Calculated properties

[GGA-PBE] rock-salt ZrN(001) in Fm3̄m, t_film = 4.6 Å: electronic DOS in a window of about ±0.2 eV centered on the Fermi energy = 0.435 states/eV per atom
[r²SCAN+D3(BJ)] tetragonal MoTiN in I4₁md: electronic DOS in a window of about ±0.2 eV centered on the Fermi energy = 0.642 states/eV per atom
[GGA-PBE] tetragonal MoWN(110) in I4₁md, t_film = 6.0 Å: electronic DOS in a window of about ±0.2 eV centered on the Fermi energy = 0.807 states/eV per atom
[GGA-PBEsol] L12 TiZn3 in Pm-3m, (111) surface, 8.9 Å film: electronic DOS in a window of about ±0.2 eV centered on the Fermi energy = 0.855 states/eV per atom